First-principles data

HSE06+rVV10 on r²SCAN+rVV10 geometries run on one K atom on free-standing graphene with a four-atom hole (one C and its three neighbours) (remark: not checked against measurements) finished: permeation barrier across the sheet, referenced to the landing site = 3.17 eV
ωB97M-V/C-PCM//B3LYP-D4 run on the aqueous cleavage of the Al-O bond of Al(OH)F(H2O)-OAl(OH)2(H2O) (a cluster model of Al2O3) by H2O2 (keeping its O-O bond), 3 further explicit waters, etchant at 1 mol/L, a path on which the metal first binds the new group (remark: this method missed its lab check; the change with temperature is unreliable; the metal has fewer neighbors than in many solids, so may react far more easily than its film; the metal may hold too few waters; ωB97M-V's barriers on metals are below measured ones; forms with a further bridge, which can be much lower, were left out) finished: decadic logarithm of the Eyring–Polanyi rate per bond in s⁻¹ at 80 °C with etchant at 1 mol dm⁻³ = 4.0
DFT-PBEsol run on rock-salt MgO with 3 Be for Mg in 16 formula units, lowest arrangement found, stress-free, space group Cm, pseudocubic axes a ≤ b ≤ c (remark: the same calculation in r2SCAN+rVV10 missed its lab check) finished: frequency of the soft mode polarized along a = 368 1/cm, soft phonon frequency for polarization along b = 402 1/cm, wavenumber of the soft transverse optical phonon polarised along c = 402 1/cm, ratio of the soft-mode dielectric strength to the ionic permittivity along a = 0.16, relative weight of the soft mode in the phonon part of the permittivity (E ∥ b) = 0.12, soft-mode fraction of the ionic dielectric constant along c = 0.12
ωB97X-D3(BJ) run on the gas-phase protolysis InCl3 + CH3OH → In(CH3O)Cl2 + HCl finished: ΔS of reaction at 1 bar and 298 K = 5.3 J/(mol K), change in zero-point energy on reaction = -11.2 kJ mol⁻¹
scalar-relativistic MP2 run on Ni–Bi pair (neutral atoms, isolated), lowest electronic state found, spin-unrestricted (remark: less sure, as one determinant describes the pair poorly; unlike r2SCAN's) finished: excess of α over β electrons at an interatomic distance of 2 Å = 3
HSE06-D3(BJ)//r²SCAN+rVV10 run on amorphous SiO2 film surface with an areal OH density of 4.1/nm², reaction O-H* + RuCp2 → O-Ru(C5H5)* + CpH (RuCp2 = bis(cyclopentadienyl)ruthenium) at a full inhibitor layer of butylphosphonic acid (bound by BuPO3H2 + OH* → PC4H10O3* + H2O; 3.4 per nm²), less one molecule per cell,, 1.45 nm² cell (remark: not checked against measurements; one patch of a glass that a learned potential made; the slab has a lower form) finished: reaction energy to the adsorbed products, relative to the separated reactants = 0.95 eV
DFT-HSE06 run on Si2N2O (space group Cmc21), interstitial H, net spin 0 μB at charge +1 and 1 μB at charge 0 (remark: a lower electronic state was found; one charge is never the lowest (negative U); such values missed their lab check) finished: reorganization energy in charge state +1, from the optimized geometry of charge state 0 = 4.89 eV
DFT-PBEsol run on Mo (space group Im-3m, No. 229), step along [0-11] (that of faces tilted towards (100)) on the (211) surface, unreconstructed, one layer high (remark: the same calculation in r2SCAN+rVV10 missed its lab check; not converged with the slab's thickness or the k-mesh; depends on the convention for the terraces' area, here their perpendicular projection) finished: edge energy per length divided by that of the step parallel to [-111] = 1.52
scalar-relativistic r²SCAN run on S–Pb pair (neutral atoms, isolated), lowest electronic state found, classical scattering by the repulsive part of the potential, by centre-of-mass energy (remark: not checked against measurements) finished: momentum transfer cross-section σmt at a collision energy of 100 eV = 4.48 Å², momentum transfer cross-section σmt at a collision energy of 300 eV = 2.76 Å², momentum transfer cross-section σmt at a collision energy of 1000 eV = 1.49 Å², momentum transfer cross-section σmt at a collision energy of 3000 eV = 0.753 Å²
DFT-r2SCAN run on Zn substitution for Si at the (011) TB of C54 TiSi2, one solute atom per 1.13 nm², with a the shortest axis and c the longest (remark: not checked against measurements; the fracture surfaces are metastable) finished: ΔW_sep per solute atom (Rice-Wang), solute at the most stable site of either fracture surface, negative for embrittlement = -0.69 eV, ΔW_sep (solute at its lowest-energy fracture-surface site) = -0.10 J/m², E_seg^FS (substitutional in bulk TiSi2 → lowest-energy site on either fracture surface, negative = bound) = -0.88 eV
harmonic transition-state theory on rev-vdW-DF2 run on the reaction NbCl* → Nb* + Cl* on Si-terminated NbSi2(10-12) (remark: this method missed its lab check on barriers) finished: lg(k_fwd/s⁻¹) at 200 °C = -0.6, lg(k_fwd/s⁻¹) at 300 °C = 1.6, lg(k_fwd/s⁻¹) at 400 °C = 3.2
DFT-r2SCAN run on diamond-cubic Ge (space group Fd-3m), Li on Ge's site, charge -1, 2 unpaired electrons (remark: rough, as its electronic state depends on the k-points; rough, as an atom is too loosely held to be harmonic) finished: minimum principal value of the onsite force-constant tensor Φii of the lithium atom = 4.1 eV/Å², intermediate principal value of the onsite force-constant tensor Φii of the lithium atom = 4.1 eV/Å², largest eigenvalue of the on-site force-constant matrix of Li = 5.5 eV/Å²
RPBE run on a single Cu adatom at an A step (with a square microfacet), with Al in every second site of its edge, of Cu(111) (remark: the added element's arrangement is assumed) finished: adatom energy at the step bottom relative to the terrace = -0.623 eV
B3LYP-D4/C-PCM run on transition state in the aqueous cleavage of the Si-C bond of Si(CH3)3-CH3 (a cluster model of a low-k organosilicate) by F⁻, 3 further explicit waters, etchant at 1 mol/L, direct path with no adduct; at this point: Si-F forms, Si-C breaks and 2 H transfers finished: length of the Si–C bond to the leaving group = 2.663 angstrom, modulus of the imaginary frequency ωi = 544 1/cm, forming Si–F bond distance = 1.760 angstrom, attack angle relative to the bond to the leaving group = 179 °
RPBE on rescaled r²SCAN geometries run on one hydrogen atom introduced into the amorphous Ta2N structure, mean over cells, without zero-point energy (remark: not checked against measurements; for H in metallic glasses such barriers are mostly above the measured ones; a learned potential made the glass) finished: Ea for permeation from H2(g) per atom = 0.41 eV, diffusion activation energy ED = 0.81 eV
DD-RSH-CAM run on rhombohedral BaTiO3 (space group R3m, No. 160), Ga(Ti) center (remark: a charge may not be stable; this method missed its lab check on levels) finished: no-phonon line energy for electron trapping by the defect in charge state 0 = 3.92 eV, relaxation energy for electron capture in charge state 0 = 1.20 eV, average phonon energy ⟨ħω⟩ for electron trapping at a defect of charge 0 = 54 meV, Huang–Rhys factor S (lower bound, electron capture, q = 0) = 22.4, classical barrier for electron capture by multiphonon emission at a center of charge 0 = 1.53 eV, emission peak energy for radiative electron capture in charge state 0 = 2.71 eV
scalar-relativistic r²SCAN run on an isolated pair of neutral Zn and Bi atoms, lowest electronic state found, spin-unrestricted finished: expectation value of the total spin-squared operator S² at r = 1.4 Å = 0.76, expectation value of the total spin-squared operator S² at r = 1.5 Å = 0.76, expectation value of the total spin-squared operator S² at r = 1.6 Å = 0.76, expectation value of the total spin-squared operator S² at r = 1.8 Å = 0.76, expectation value of the total spin-squared operator S² at r = 2 Å = 0.76, expectation value of the total spin-squared operator S² at r = 2.2 Å = 0.76
PBEsol on r²SCAN geometries run on NiSi2 (space group Fm-3m, No. 225), slip by 1/2[1-10] on (110), between atomic planes 1.90 Å apart (remark: not checked against measurements) finished: γ_usf with in-plane atomic positions held fixed and relaxation along the plane normal = 1600 mJ/m²
HSE06 on r²SCAN geometries run on amorphous InGaZnO_x (In/Ga/Zn molar ratio 2/1/1), H on metal at an O vacancy holding two H (charge +2) (remark: such values missed their lab check, which had only other elements; a learned potential made the glass; some sites include a lasting rearrangement of the glass) finished: ²H quadrupole coupling e²qQ/h (C_Q), average magnitude over 7 sites = 0.053 MHz, min abs(C_Q) for ²H over 7 sites = 0.028 MHz, largest ²H NMR quadrupolar coupling magnitude C_Q in a set of 7 sites = 0.087 MHz, 1σ width of the distribution of ²H quadrupolar coupling (C_Q) magnitudes over 7 sites = 0.025 MHz
r²SCAN with semicore states run on amorphous InGaZnO_x (In/Ga/Zn molar ratio 4/2/3), Ga atom (bonded to 4 O at 1.82 to 1.89 Å), defect-free, quenched sample 3 (remark: such values missed their lab check; a learned potential made the glass) finished: nuclear quadrupole coupling constant C_Q of ⁷¹Ga = 18.5 MHz
PBEsol ΔSCF on HSE06+D3(BJ) geometries run on a-Al2O3/ML-WSe2, mean line of the regular O atoms inside the amorphous Al2O3 in a stack (remark: one small model of the interface) finished: core-level O 1s binding energy (from the valence band maximum of monolayer WSe2, calibrated to one measured line) = 531.20 eV
ωB97M-V/C-PCM//B3LYP-D4 run on the aqueous cleavage of the Si-N bond of Si(NH2)3-NHSiF3 (a cluster model of silicon nitride) by water (helped by H3PO4), 3 further explicit waters, etchant at 1 mol/L, associative path (remark: this method missed its lab check; probably overstates the barrier, as another protonated group would leave first; ωB97M-V's Si-N barriers are far below those from measured etch rates) finished: effective activation Gibbs energy at 25 °C (maximum rise above the lowest preceding minimum, reactants and off-path minima included) = 128.4 kJ mol⁻¹, decadic logarithm of the Eyring–Polanyi rate per bond in s⁻¹ at 25 °C with etchant at 1 mol dm⁻³ = -9.7
r²SCAN on r²SCAN+rVV10 geometries run on bare Si(100) p(2×2) surface with tilted dimers, surface Si atom (bonded to 3 Si, and to N of the adsorbate; 0.2 Å below the adsorbate-free surface's top heavy atom) beside the adsorbed product of the step SiMe3(NMe2) → SiMe3* + NMe2*, coverage 0.85 per nm² (remark: the product may have lower forms) finished: Si Bader charge (ground state) = 0.93 e, Bader charge on Si in the core-hole state, including the charge of the hole = -0.23 e
DFT-r2SCAN run on substitutional Al on an Ga site with added H near the amorphous HfO2/amorphous InGa3Zn2O8 interface, 1.1 Å into the amorphous InGa3Zn2O8 from interface 1 (remark: one site in one model; not checked against measurements) finished: binding energy (positive if bound) relative to interstitial H 4.9 Å into the amorphous InGa3Zn2O8, Fermi level at the VBM of amorphous InGa3Zn2O8 = 0.06 eV, hydrogen binding energy with respect to interstitial H 4.9 Å into amorphous InGa3Zn2O8 (positive = bound), Fermi level in the middle of the amorphous InGa3Zn2O8 band gap = 0.06 eV, hydrogen binding energy with respect to interstitial H 4.9 Å into amorphous InGa3Zn2O8 (positive = bound), Fermi level at the conduction-band minimum of amorphous InGa3Zn2O8 = 0.06 eV